Computed values

orthorhombic Ni-Ir-Cu compound NiIrCu [Cmcm, #63] was studied in r²SCAN, where its heat of formation equals 0.08 eV/atom.
orthorhombic V-Fe-Pd compound VFePd₄ [Pmmm, #47] was studied in r²SCAN, where its heat of formation equals -0.22 eV/atom.
Within r²SCAN+U, rhombohedral Cs₂PdNp₃O₁₂ (cesium palladium neptunium oxide) [R3̄m, #166] is found to have a heat of formation of -2.42 eV/atom.
ErPa4O10 [I4/m] was studied in r²SCAN, where its heat of formation equals -3.93 eV/atom.
orthorhombic Rb₂CdSiO₄ [C222₁, #20] was studied in r²SCAN, where its heat of formation equals -2.20 eV/atom.
Within r²SCAN+rVV10, monoclinic TlTaOBr₂Cl₂ [C2, #5] is found to have a heat of formation of -1.66 eV/atom.
Within r²SCAN, cubic Y-Ru-Bi compound Y₁₂Ru₆Bi [Im3̄, #204] is found to have a heat of formation of -0.35 eV/atom.
tetragonal ScCo₄B₄ (scandium cobalt boride) [P4₂/nmc, #137] was studied in r²SCAN, where its heat of formation equals -0.44 eV/atom.
Within r²SCAN, trigonal K₂ZrAs₂O₆ [P3̄m1, #164] is found to have a heat of formation of -2.21 eV/atom.
Within r²SCAN+rVV10, monoclinic Ba₇Sb₄O [C2/m, #12] is found to have a heat of formation of -1.49 eV/atom.
Within r²SCAN, NiRu4Ir4 [I4/mmm] is found to have a heat of formation of 0.00 eV/atom.
orthorhombic Co-Rh-Pt compound CoRh₅Pt₆ [Immm, #71] was studied in r²SCAN, where its heat of formation equals -0.04 eV/atom.
CaLa2Ni9 [R-3m] was studied in r²SCAN, where its heat of formation equals -0.21 eV/atom.
Mn3Ni12Sb [P4/mmm] was studied in r²SCAN, where its heat of formation equals -0.17 eV/atom.
tetragonal Ti-Fe-Ni-Bi compound Ti₂FeNiBi₂ [I4̄2d, #122] was studied in r²SCAN, where its heat of formation equals -0.21 eV/atom.
Within r²SCAN, tetragonal Y₅Pd₂Sb (yttrium palladium antimonide) [I4/mcm, #140] is found to have a heat of formation of -0.83 eV/atom.
Within r²SCAN, orthorhombic NdC₆N₉ [Cmcm, #63] is found to have a heat of formation of -0.03 eV/atom.
Within r²SCAN+U, Cs2TlPuBr6 [Pmmn] is found to have a heat of formation of -1.83 eV/atom.
Within r²SCAN, SrLa2Si2 [P4/mbm] is found to have a heat of formation of -0.66 eV/atom.
Within r²SCAN, tetragonal La-Ru-Pt-Ga compound La₂RuPt₃Ga₄ [P4̄m2, #115] is found to have a heat of formation of -0.98 eV/atom.
cubic Ba₄Cu₆F₁₉ (barium copper fluoride) [I23, #197] was studied in r²SCAN+U, where its heat of formation equals -2.81 eV/atom.
Within r²SCAN+rVV10, monoclinic ThPaPu₂As₄ (thorium protactinium plutonium arsenide) [P2/m, #10] is found to have a heat of formation of -1.43 eV/atom.
hexagonal Ta₄InAlC₂ (tantalum indium aluminum carbide) [P6̄m2, #187] was studied in r²SCAN, where its heat of formation equals -0.52 eV/atom.
rhombohedral Sr₂ScTeO₆ [R3̄, #148] was studied in r²SCAN, where its heat of formation equals -2.66 eV/atom.
tetragonal RbNiPS₄ [I4/mcm, #140] was studied in r²SCAN+rVV10, where its heat of formation equals -0.72 eV/atom.
rhombohedral LiGdS₂ (lithium gadolinium sulfide) [R3̄m, #166] was studied in r²SCAN, where its heat of formation equals -2.07 eV/atom.
Within r²SCAN, orthorhombic CrMn₂B₆ (chromium manganese boride) [Immm, #71] is found to have a heat of formation of -0.23 eV/atom.
TlInGeSe3 [P21/m] was studied in r²SCAN+rVV10, where its heat of formation equals -0.50 eV/atom.
Within r²SCAN, monoclinic LiCe₂O₂S₂ [C2/m, #12] is found to have a heat of formation of -2.80 eV/atom.
Within r²SCAN+rVV10, rhombohedral Rb₄LiPa₃Te₈ (rubidium lithium protactinium telluride) [R3̄m, #166] is found to have a heat of formation of -1.19 eV/atom.
Mn2AuI8 [C2/m] was studied in r²SCAN+U+rVV10, where its heat of formation equals -0.37 eV/atom.
Within r²SCAN+rVV10, Cs2LiAuCl6 [I4/mmm] is found to have a heat of formation of -1.60 eV/atom.